Simulation summary

Interstitial hydrogen ($\mathrm{H_{i}}$) in 3C-silicon carbide [F$\bar{4}$3m, No. 216] (3C polytype, charge -1, Td symmetry) was studied in PBEsol at r2SCAN's lattice, where its average distance between the defect H atom and 4 neighboring Si atoms equals 1.819 Å.